Calculated properties

We ran HSE06 on r2SCAN geometries on an H atom (neighbours Ga at 1.62 Å (which has 4 O), In at 2.17 Å (5 O); nearest O at 2.40 and 2.44 Å) at an O vacancy holding two H (charge 0; as two H on metals; the missing O was bonded to 3 In and 1 Ga; nearest metals In at 2.2 Å, In at 2.2 Å, In at 2.2 Å, Ga at 2.3 Å and In at 3.1 Å) in a-InGaZnO (In:Ga:Zn = 4:1:1) (remark: such values missed their lab check, which had only other elements; a learned potential made the glass) and found that its electric quadrupole coupling constant C_Q of the ²H nucleus is 0.079 MHz and its ηQ is 0.03.